When a Zn–Ge defect pair (Zn_Al–Ge_Al) in α-Al2O3 (charge 0, atom: Ge with 6 O at 1.89 to 1.91 Å, part of the defect) is calculated with HSE06 ΔSCF on r2SCAN geometries (remark: such values missed their lab check), the Ge 2p core-level shift with respect to Ge_Al in the +1 charge state is -0.69 eV.
We ran PBEsol ΔSCF on r2SCAN+rVV10 geometries on a Cl atom (in Cl5Si2; bonded to Si, and to Cu of the surface; Cl-Si 2.09 Å, Cl-surface Cu 2.60 Å) of reacted Si2Cl6 (split into Cl5Si2 (on Cu) and Cl (on Cu)) on clean Cu(100) surface (surface coverage 0.99 nm⁻²) (remark: its lab check passed, but had no case like this; other products may be lower) and found that its Cl 2p3/2 BE (vs. E_F, one-point calibration to experiment) is 199.81 eV.
When interstitial O diffusion in cubic NZr [Fm-3m, no. 225] (O2 pressure of 1 bar, dilute limit assumed, compound phases excluded) is calculated with PBEsol + harmonic transition-state theory on rescaled r2SCAN geometries and vibrations (remark: not checked against measurements; beyond the dilute limit, so only a formal value), the common logarithm of the permeability coefficient in atoms per metre per second at 100 °C is -10.0.
We ran HISS on Si on Ga's site next to a vacancy of In in InGaZnO4 [P2/m] (with its cations ordered, on the In site with 6 O neighbours at a mean 2.19 Å, net spin 1 μB at charge -1 and 0 μB at charge -2) and found that its configuration coordinate displacement ΔQ for the -1/-2 transition is 3.26 amu^½ Å and its maximum atomic displacement between charge states -1 and -2 is 0.21 Å.
When the reaction NiCp2* → Ni(cyclo[CCHCHCHCH])(Cp)* + H* on Ni/Si-terminated NiSi(111) precovered with 5.2 Cl per nm² (lateral cell area: 1.54 nm²) is calculated with RPBE//rev-vdW-DF2 (remark: the layer rearranges into a higher form than its reference, and a lower one may exist; the search may have missed a lower arrangement of the layer; any barrier to entering the layer is left out), the apparent activation barrier, referenced to the gas-phase reactant is 1.68 eV.
We ran r2SCAN+rVV10 on a Cl atom (bonded to In, and to Ir of the surface; one of 2 alike) of intact adsorbed InCl3 on Ir(111) with one fcc-bound O atom per four top-layer Ir atoms (2×2 periodicity) (surface coverage 0.98 nm⁻²) (remark: partly dissociated, with a bond stretched by over 18%) and found that its interatomic distance between bonded Cl and In atoms is 2.78 Å, its r(Cl_ads–Ir_surf) is 2.38 Å and its z coordinate relative to the highest non-hydrogen atom of the slab without adsorbate is 1.2 Å.
When the gas-phase oxidative addition RuH2(PF3)3 + Si2H6 → RuH2(SiH3)2(PF3)3 is calculated with transition-state theory with Eckart tunneling on ωB97M-V//ωB97X-D3(BJ) (remark: this method missed its lab check on rates; overstated, as the saddle lies below the reactants; may be far slower at low pressure), the log10 of the high-pressure-limit rate constant (cm³ molecule⁻¹ s⁻¹) at 100 °C is -12.8, the log10 of the high-pressure-limit rate constant (cm³ molecule⁻¹ s⁻¹) at 200 °C is -13.3, the log10 of the high-pressure-limit rate constant (cm³ molecule⁻¹ s⁻¹) at 300 °C is -13.7 and the log10 of the high-pressure-limit rate constant (cm³ molecule⁻¹ s⁻¹) at 400 °C is -13.9.
We ran HSE on substitutional Pt on the Si site (Pt_Si) in 3C-CSi (3C polytype, charge +1, spin 1/2, about C1 symmetry, nucleus: Pt with 4 C at 2.01 to 2.03 Å, part of the defect and with the most spin) (remark: transition-metal guests' couplings missed their lab check; the orbital term is left out, and may be large) and found that its ¹⁹⁵Pt dipolar hyperfine constant A_dip (A_∥ = A_iso + 2A_dip) is 338 MHz.